compound	case	method	remark	band position (harmonic approximation) [cm-1]
a-SiO2 surface at a coverage of 4.1 OH/nm²	band of the bend of OH bonded to Si (mixed with the Si-O stretch of OH bonded to Si; motion of the slab's own bonds; the highest in wavenumber of 3 such; one mode per cell) at the reacting site before the step O-H* + O-MoOCl3* → (O)2MoOCl2* + HCl (earlier: MoOCl4 binds at O-H and loses Cl as HCl), 1.5 nm² cell	rev-vdW-DF2	such values missed their lab check in r2SCAN+rVV10; one small patch, and a learned potential made the glass	964